Computed values

Ni2Ge2TeSe (P21) by r2SCAN -> average Ni-site bond length (6 nearest neighbors) 2.462 Å